Simulation summary

cubic BN, Si–C complex (Si_B–C_B), charge +1, spin 1/2, about Cs symmetry, nucleus: B with 4 N at 1.54 to 1.57 Å, 2.32 Å from the atom with the most spin, mean of 2 alike; r2SCAN on HSE06 geometries (remark: this charge is never the stable one; in a test radical the isotropic part was over 25% off the all-electron value); isotropic ¹¹B hyperfine coupling constant: 21.6 MHz; A_dip(¹¹B) (A∥ = A_iso + 2A_dip): 1.53 MHz